polar orthorhombic (Pca21) HfO2 with Sm on 12.5% of the cation sites and compensating vacancies on 3.12% of the O sites, stress-free, one quasi-random Hf28Sm4O62 cell; r2SCAN+rVV10; effective coordination number of Sm 6.8; mean bond length of Sm 2.339 Å; effective coordination number of Hf 6.5; mean bond length of Hf 2.125 Å; effective coordination number of O 3.3; mean bond length of O 2.139 Å